First-principles data

Compound; Symmetry; Theory; Energy of formation [eV/atom]
K2PbMoWO8; R3m, No. 160; PBEsol; -2.05